Simulation summary

According to r2SCAN, monoclinic La6Pt3Ge (space group P21/m) has a Bader volume averaged over La sites of 26.4 Å^3, a Bader volume averaged over Pt sites of 36.8 Å^3 and a Bader volume averaged over Ge sites of 36.9 Å^3.
According to r2SCAN, MnScInS3 (space group Cmcm) has a Bader volume averaged over Mn sites of 12.6 Å^3, a Bader volume averaged over Sc sites of 10.1 Å^3, a Bader volume averaged over In sites of 27.1 Å^3 and a Bader volume averaged over S sites of 27.6 Å^3.
According to r2SCAN+rVV10, monoclinic Ta4Pd3Se12 (space group C2/m) has a Bader volume averaged over Pd sites of 17.1 Å^3, a Bader volume averaged over Ta sites of 13.1 Å^3 and a Bader volume averaged over Se sites of 26.5 Å^3.
At the r2SCAN level, hexagonal ScRuSi shows a Bader volume averaged over Sc sites of 9.9 Å^3, a Bader volume averaged over Ru sites of 19.7 Å^3 and a Bader volume averaged over Si sites of 16.5 Å^3.
At the r2SCAN+rVV10 level, rhombohedral RbNaLiAs (space group R3m) shows a Bader volume averaged over Rb sites of 37.0 Å^3, a Bader volume averaged over Na sites of 12.8 Å^3, a Bader volume averaged over Li sites of 4.6 Å^3 and a Bader volume averaged over As sites of 65.2 Å^3.
At the r2SCAN level, tetragonal EuRuRhGe2 (space group I-4m2) shows a Bader volume averaged over Eu sites of 18.9 Å^3, a Bader volume averaged over Ru sites of 19.1 Å^3, a Bader volume averaged over Rh sites of 19.1 Å^3 and a Bader volume averaged over Ge sites of 17.6 Å^3.
According to r2SCAN, tetragonal La2Pd3AgSn4 (space group P-4m2) has a Bader volume averaged over La sites of 23.9 Å^3, a Bader volume averaged over Pd sites of 23.0 Å^3, a Bader volume averaged over Ag sites of 21.4 Å^3 and a Bader volume averaged over Sn sites of 23.2 Å^3.
According to r2SCAN, tetragonal Sr5Pd2Ga (space group I4/mcm) has a Bader volume averaged over Sr sites of 24.4 Å^3, a Bader volume averaged over Pd sites of 38.8 Å^3 and a Bader volume averaged over Ga sites of 61.0 Å^3.
At the r2SCAN level, hexagonal BaZn(BO3)F (space group P-6) shows a Bader volume averaged over Ba sites of 24.3 Å^3, a Bader volume averaged over Zn sites of 9.5 Å^3, a Bader volume averaged over B sites of 1.9 Å^3, a Bader volume averaged over O sites of 15.1 Å^3 and a Bader volume averaged over F sites of 14.2 Å^3.
At the r2SCAN+U level, monoclinic BaVMoO6 (space group C2) shows a Bader volume averaged over Ba sites of 25.4 Å^3, a Bader volume averaged over V sites of 6.9 Å^3, a Bader volume averaged over Mo sites of 8.6 Å^3 and a Bader volume averaged over O sites of 15.1 Å^3.
At the r2SCAN level, hexagonal BaAuZn (space group P-6m2) shows a Bader volume averaged over Ba sites of 28.1 Å^3, a Bader volume averaged over Au sites of 33.2 Å^3 and a Bader volume averaged over Zn sites of 22.4 Å^3.
According to r2SCAN+rVV10, monoclinic C15H14N4O (space group P21) has a Bader volume averaged over C sites of 10.6 Å^3, a Bader volume averaged over H sites of 6.4 Å^3, a Bader volume averaged over O sites of 14.1 Å^3 and a Bader volume averaged over N sites of 13.2 Å^3.
According to r2SCAN, hexagonal LaPd4Zn6 (space group P-6m2) has a Bader volume averaged over La sites of 22.0 Å^3, a Bader volume averaged over Pd sites of 19.9 Å^3 and a Bader volume averaged over Zn sites of 13.9 Å^3.
According to r2SCAN, monoclinic Ni2Cu2Zn (space group C2/m) has a Bader volume averaged over Ni sites of 11.5 Å^3, a Bader volume averaged over Cu sites of 11.2 Å^3 and a Bader volume averaged over Zn sites of 10.9 Å^3.
According to r2SCAN, orthorhombic NiCuZn (space group Imm2) has a Bader volume averaged over Ni sites of 11.9 Å^3, a Bader volume averaged over Cu sites of 11.6 Å^3 and a Bader volume averaged over Zn sites of 11.3 Å^3.
At the r2SCAN level, ZrIr7 (space group Fm-3m) shows a Bader volume averaged over Zr sites of 10.6 Å^3 and a Bader volume averaged over Ir sites of 15.4 Å^3.
According to r2SCAN, orthorhombic Mg6CuAg5 (space group Cmmm) has a Bader volume averaged over Mg sites of 6.2 Å^3, a Bader volume averaged over Cu sites of 26.1 Å^3 and a Bader volume averaged over Ag sites of 29.5 Å^3.
According to r2SCAN+rVV10, triclinic C12H8S4 (space group P-1) has a Bader volume averaged over C sites of 10.5 Å^3, a Bader volume averaged over H sites of 6.4 Å^3 and a Bader volume averaged over S sites of 25.0 Å^3.
At the r2SCAN level, KTeOF3 (space group P42/n) shows a Bader volume averaged over K sites of 19.8 Å^3, a Bader volume averaged over Te sites of 16.8 Å^3, a Bader volume averaged over O sites of 15.4 Å^3 and a Bader volume averaged over F sites of 16.1 Å^3.
At the r2SCAN level, tetragonal NaPbPdF6 (space group P42nm) shows a Bader volume averaged over Na sites of 8.7 Å^3, a Bader volume averaged over Pb sites of 22.1 Å^3, a Bader volume averaged over Pd sites of 12.7 Å^3 and a Bader volume averaged over F sites of 16.5 Å^3.
According to r2SCAN, AuIn2 (space group P21/m) has a Bader volume averaged over Au sites of 25.4 Å^3 and a Bader volume averaged over In sites of 21.0 Å^3.
At the r2SCAN level, orthorhombic Ce3CrN6 (space group Cmc21) shows a Bader volume averaged over Ce sites of 16.6 Å^3, a Bader volume averaged over Cr sites of 8.0 Å^3 and a Bader volume averaged over N sites of 14.3 Å^3.
At the r2SCAN level, orthorhombic Ti12Sn3Sb (space group Pmmm) shows a Bader volume averaged over Ti sites of 14.6 Å^3, a Bader volume averaged over Sn sites of 28.8 Å^3 and a Bader volume averaged over Sb sites of 29.4 Å^3.
At the r2SCAN+U level, triclinic K2MgNp3O12 (space group P-1) shows a Bader volume averaged over K sites of 22.6 Å^3, a Bader volume averaged over Mg sites of 4.6 Å^3, a Bader volume averaged over Np sites of 13.8 Å^3 and a Bader volume averaged over O sites of 16.7 Å^3.
At the r2SCAN level, triclinic MnAl2SeS3 (space group P1) shows a Bader volume averaged over Mn sites of 14.4 Å^3, a Bader volume averaged over Al sites of 5.5 Å^3, a Bader volume averaged over Se sites of 35.9 Å^3 and a Bader volume averaged over S sites of 32.4 Å^3.
At the r2SCAN level, triclinic YTaON2 (space group P-1) shows a Bader volume averaged over Y sites of 12.6 Å^3, a Bader volume averaged over Ta sites of 9.5 Å^3, a Bader volume averaged over O sites of 12.4 Å^3 and a Bader volume averaged over N sites of 13.6 Å^3.
According to r2SCAN, CaLaNi2In4 (space group Amm2) has a Bader volume averaged over Ca sites of 14.6 Å^3, a Bader volume averaged over La sites of 23.4 Å^3, a Bader volume averaged over Ni sites of 18.4 Å^3 and a Bader volume averaged over In sites of 25.2 Å^3.
At the r2SCAN level, Sr3Pt2Ga4 (space group C2/m) shows a Bader volume averaged over Sr sites of 20.0 Å^3, a Bader volume averaged over Pt sites of 31.0 Å^3 and a Bader volume averaged over Ga sites of 23.8 Å^3.
At the r2SCAN level, cubic YTaFe4 (space group F-43m) shows a Bader volume averaged over Y sites of 13.5 Å^3, a Bader volume averaged over Ta sites of 18.4 Å^3 and a Bader volume averaged over Fe sites of 14.5 Å^3.
According to r2SCAN+rVV10, trigonal HfPoS (space group P3m1) has a Bader volume averaged over Hf sites of 14.1 Å^3, a Bader volume averaged over Po sites of 38.6 Å^3 and a Bader volume averaged over S sites of 29.4 Å^3.
According to r2SCAN, G-phase Nb6Co16Si7 has a Bader volume averaged over Nb sites of 14.2 Å^3, a Bader volume averaged over Co sites of 11.5 Å^3 and a Bader volume averaged over Si sites of 11.3 Å^3.
At the r2SCAN+U level, trigonal AgCoInF6 (space group P-31c) shows a Bader volume averaged over Ag sites of 20.4 Å^3, a Bader volume averaged over Co sites of 9.4 Å^3, a Bader volume averaged over In sites of 11.5 Å^3 and a Bader volume averaged over F sites of 15.1 Å^3.